When an O vacancy holding one H in amorphous In-Ga-Sn oxide (In:Ga:Sn = 1:1:1) (charge 0, with H bonded to Sn at 1.73 Å, and 2.17 Å from the nearest O) is calculated with r2SCAN (remark: a learned potential made the glass), the Bader charge on H is -0.42 e.
When cleavage through a sheet of interstitial H in the (10-10) plane of GaN (space group P63mc) (wurtzite structure, 6.04 H per nm² or 1 per primitive cell of the plane, neutral cell, cut between atomic planes 1.84 Å apart, with Ga and N outermost on both sides, with H in the crystal before cleaving) is calculated with r2SCAN, the Bader charge on H is 0.26 e, the shortest hydrogen-nitrogen distance is 1.059 Å, the H magnetic moment is 0.02 μB and the length increase ΔL perpendicular to the sheet is 0.51 Å.